DFT results

Formula & Symmetry & Functional & Remark & E_form [eV atom⁻¹] \\
\hline
tetragonal Sr2RuSnO6 & P4/mmm, tetragonal & SCAN & doubtful: it includes the strain energy of another functional's geometry & -2.23 \\